First-principles data

Si(110), with one H on each top Si atom, band of the bend of SiH bonded to three Si (10 modes per cell) at the reacting site before the step Si-H* + MoO2Cl2 → Si-MoO2Cl* + HCl, 1.3 nm² cell
functional: GGA-PBEsol
remark: not checked against measurements
out-of-plane IR intensity per cell: 4.4 km/mol